Simulation summary

1. (1 0 0)-oriented CoGe2 surface (space group C2/m), 10.8 Å film: HISS work function 4.73 eV